ordered Hf0.5Zr0.5O2 in Pc, no. 7, platinum at the hafnium position, polar orthorhombic phase, Hf and Zr in alternate (001) planes, charge +1, spin 1/2, about C1 symmetry, nucleus: O with 1 Pt at 1.97 Å and 2 Zr at 2.06 to 2.22 Å, 2.91 Å from the atom with the most spin | hybrid DFT (HSE06) | ¹⁷O hyperfine coupling (Axx + Ayy + Azz)/3 -6.24 MHz | ¹⁷O anisotropic HFCC A_aniso (A∥ = A_iso + 2A_aniso) -5.55 MHz | CQ(¹⁷O) -8.18 MHz | EFG asymmetry (Vxx − Vyy)/Vzz 0.43 | Voronoi atomic spin population ρ 0.028 electrons | s-orbital spin population in the atom's PAW sphere 0.001 electrons
quartz (SiO2) in P3_221, no. 154, complex of boron at the silicon position and sulfur at the oxygen position, charge +2, spin 1/2, about C1 symmetry, nucleus: O with 1 B at 1.33 Å and 1 Si at 1.65 Å, 2.96 Å from the atom with the most spin | DD-PBE0 on HSE06 geometries | ¹⁷O hyperfine coupling (Axx + Ayy + Azz)/3 -8.46 MHz | ¹⁷O anisotropic HFCC A_aniso (A∥ = A_iso + 2A_aniso) -2.65 MHz | CQ(¹⁷O) -6.29 MHz | Voronoi atomic spin population ρ 0.020 electrons
ferroelectric orthorhombic HfO2, tantalum at the hafnium position, charge -1, spin 1, about C1 symmetry, nucleus: O with 3 Hf at 2.03 to 2.14 Å, 3.54 Å from the atom with the most spin | r2SCAN on HSE06 geometries (remark: the electron may be partly the host's own; in a test radical the isotropic part was over 25% off the all-electron value) | ¹⁷O hyperfine coupling (Axx + Ayy + Azz)/3 -5.79 MHz | ¹⁷O anisotropic HFCC A_aniso (A∥ = A_iso + 2A_aniso) -1.09 MHz
cubic Y2O3, complex of aluminum at the yttrium position and silicon at the yttrium position, charge 0, spin 1/2, on the Y site with 6 O at a mean 2.28 Å and the Y site with 6 O at a mean 2.28 Å, about C1 symmetry, nucleus: O with 4 Y at 2.22 to 2.37 Å, 2.37 Å from the atom with the most spin | PBEsol on HSE06 geometries (remark: this charge is never the stable one) | ¹⁷O hyperfine coupling (Axx + Ayy + Azz)/3 -15.2 MHz | ¹⁷O anisotropic HFCC A_aniso (A∥ = A_iso + 2A_aniso) -2.38 MHz | CQ(¹⁷O) -0.89 MHz | Voronoi atomic spin population ρ 0.051 electrons
m-ZrO2, complex of silicon at the zirconium position and tantalum at the zirconium position, charge 0, spin 1/2, about C1 symmetry, nucleus: O with 1 Si at 1.67 Å and 2 Zr at 2.12 to 2.20 Å, 1.67 Å from the atom with the most spin | hybrid DFT (HSE06) (remark: this charge is never the stable one) | ¹⁷O hyperfine coupling (Axx + Ayy + Azz)/3 -47.9 MHz | ¹⁷O anisotropic HFCC A_aniso (A∥ = A_iso + 2A_aniso) -9.17 MHz | CQ(¹⁷O) -2.90 MHz | EFG asymmetry (Vxx − Vyy)/Vzz 0.58 | Voronoi atomic spin population ρ 0.054 electrons | s-orbital spin population in the atom's PAW sphere 0.005 electrons
rutile SnO2 in P42/mnm, Tc on Sn's site, charge 0, spin 3/2, about D2h symmetry, nucleus: O with 1 Tc at 2.03 Å and 2 Sn at 2.07 Å, 2.03 Å from the atom with the most spin, mean of 2 alike | DD-PBE0 on HSE06 geometries | ¹⁷O hyperfine coupling (Axx + Ayy + Azz)/3 1.17 MHz | ¹⁷O anisotropic HFCC A_aniso (A∥ = A_iso + 2A_aniso) -2.40 MHz | CQ(¹⁷O) 6.41 MHz | Voronoi atomic spin population ρ 0.070 electrons
hexagonal La2O3 in P-3m1, N on O's site next to N on O's site, charge +1, spin 1/2, on the O site with 6 La at a mean 2.73 Å and the O site with 4 La at a mean 2.39 Å, about Cs symmetry, nucleus: O with 4 La at 2.36 to 2.46 Å, 4.8 Å from the atom with the most spin | PBEsol on HSE06 geometries (remark: this charge is never the stable one) | ¹⁷O hyperfine coupling (Axx + Ayy + Azz)/3 -2.98 MHz | ¹⁷O anisotropic HFCC A_aniso (A∥ = A_iso + 2A_aniso) -0.94 MHz | CQ(¹⁷O) -0.54 MHz | Voronoi atomic spin population ρ 0.006 electrons
anatase TiO2 in I41/amd, vanadium (V, which isn't a vacancy) on Ti's site, charge -1, spin 1, about C2v symmetry, nucleus: O with 1 V at 1.93 Å and 2 Ti at 1.94 to 1.95 Å, 1.93 Å from the atom with the most spin | PBEsol on HSE06 geometries | ¹⁷O hyperfine coupling (Axx + Ayy + Azz)/3 2.18 MHz | ¹⁷O anisotropic HFCC A_aniso (A∥ = A_iso + 2A_aniso) -2.33 MHz | CQ(¹⁷O) 0.02 MHz | Voronoi atomic spin population ρ -0.009 electrons
ZnO, complex of copper at the zinc position and tin at the zinc position, charge +2, spin 1/2, about C1 symmetry, nucleus: O with 1 Cu at 1.89 Å and 3 Zn at 1.95 to 2.01 Å, 1.89 Å from the atom with the most spin | hybrid DFT (HSE06) | ¹⁷O hyperfine coupling (Axx + Ayy + Azz)/3 -18.5 MHz | ¹⁷O anisotropic HFCC A_aniso (A∥ = A_iso + 2A_aniso) -11.8 MHz | CQ(¹⁷O) -1.01 MHz | EFG asymmetry (Vxx − Vyy)/Vzz 0.84 | Voronoi atomic spin population ρ 0.064 electrons | s-orbital spin population in the atom's PAW sphere 0.003 electrons
alpha-Al2O3 in R-3c, C on O's site next to Ga on Al's site, charge 0, spin 1, about C1 symmetry, nucleus: O with 4 Al at 1.85 to 2.05 Å, 2.59 Å from the atom with the most spin | r2SCAN on HSE06 geometries (remark: in a test radical the isotropic part was over 25% off the all-electron value) | ¹⁷O hyperfine coupling (Axx + Ayy + Azz)/3 -13.8 MHz | ¹⁷O anisotropic HFCC A_aniso (A∥ = A_iso + 2A_aniso) -4.73 MHz
rutile GeO2, iron at the germanium position, charge 0, spin 1, about D2h symmetry, nucleus: O with 3 Ge at 1.87 to 1.91 Å, 3.45 Å from the atom with the most spin, mean of 4 alike | r2SCAN on HSE06 geometries (remark: in a test radical the isotropic part was over 25% off the all-electron value) | ¹⁷O hyperfine coupling (Axx + Ayy + Azz)/3 -1.15 MHz | ¹⁷O anisotropic HFCC A_aniso (A∥ = A_iso + 2A_aniso) -0.40 MHz
bixbyite In2O3 in Ia-3, no. 206, cobalt at the indium position, charge -1, spin 3/2, on the In site with 6 O at a mean 2.19 Å, about C2 symmetry, nucleus: O with 3 In at 2.11 to 2.16 Å and 1 Co at 2.24 Å, 2.24 Å from the atom with the most spin, mean of 2 alike | hybrid DFT (HSE06) | ¹⁷O hyperfine coupling (Axx + Ayy + Azz)/3 -8.38 MHz | ¹⁷O anisotropic HFCC A_aniso (A∥ = A_iso + 2A_aniso) -2.43 MHz | CQ(¹⁷O) 2.74 MHz | EFG asymmetry (Vxx − Vyy)/Vzz 0.20 | Voronoi atomic spin population ρ 0.030 electrons | s-orbital spin population in the atom's PAW sphere 0.003 electrons
tetragonal HfSiO4 in I4_1/amd, no. 141, complex of lanthanum at the hafnium position and lanthanum at the hafnium position, charge 0, spin 1, about C1 symmetry, nucleus: O with 1 Si at 1.65 Å and 1 Hf at 2.09 Å, with the most spin | hybrid DFT (HSE06) (remark: the defect's images may have set the spin's place) | ¹⁷O hyperfine coupling (Axx + Ayy + Azz)/3 -27.5 MHz | ¹⁷O anisotropic HFCC A_aniso (A∥ = A_iso + 2A_aniso) -46.3 MHz | CQ(¹⁷O) -9.40 MHz | EFG asymmetry (Vxx − Vyy)/Vzz 0.79 | Voronoi atomic spin population ρ 0.565 electrons | s-orbital spin population in the atom's PAW sphere 0.011 electrons
MgO, nickel at the magnesium position, charge -1, spin 1/2, about D2h symmetry, nucleus: O with 5 Mg at 1.98 to 2.08 Å and 1 Ni at 2.26 Å, 2.26 Å from the atom with the most spin, mean of 2 alike | PBEsol on HSE06 geometries (remark: not a gapped ground state in this method) | ¹⁷O hyperfine coupling (Axx + Ayy + Azz)/3 -0.58 MHz | ¹⁷O anisotropic HFCC A_aniso (A∥ = A_iso + 2A_aniso) -2.77 MHz | CQ(¹⁷O) -0.39 MHz | Voronoi atomic spin population ρ 0.008 electrons
β-Ga2O3 in C2/m, Fe on Ga's site next to Si on Ga's site, charge +1, spin 5/2, on the Ga site with 4 O at a mean 1.84 Å and the Ga site with 6 O at a mean 2.00 Å, about Cs symmetry, nucleus: O with 2 Ga at 1.83 to 1.94 Å and 1 Fe at 1.95 Å, 1.95 Å from the atom with the most spin, mean of 2 alike | r2SCAN on HSE06 geometries (remark: in a test radical the isotropic part was over 25% off the all-electron value) | ¹⁷O hyperfine coupling (Axx + Ayy + Azz)/3 -15.5 MHz | ¹⁷O anisotropic HFCC A_aniso (A∥ = A_iso + 2A_aniso) -2.58 MHz